Calculations on tetragonal V2ScO4 [I41/amd] with r²SCAN yield a G of 48 GPa and an E-modulus of 134 GPa.
Calculations on tetragonal Al2TeO6 [P42/mnm] with HSE yield a computed smallest valence-to-conduction band separation at the same k-point of 4.41 eV, a crystal density of 5.35 g/cm^3 and an energy above the convex hull of competing phases of -124 meV/atom.
With r²SCAN, we obtain for monoclinic NbMg31C48 [Cm] a bulk modulus K of 118 GPa.
Calculations on Aurivillius-phase Ta2Bi2CaO9 [Cmc21] with r2SCAN+rVV10 yield an interband spacing to the next-higher band at the electron band edge of 0.06 eV, a smallest energy separation to the next band among states near the valence band maximum of 0.00 eV, a minimum eigenvalue of the hole effective-mass tensor of 3.64 m_e, a hole effective mass in the heaviest direction of 5.04 m_e, a splitting between the spin-up and spin-down valence band maxima of 0.00 eV and a separation ΔE between the top valence band and the next lower band at the hole band edge of 0.35 eV.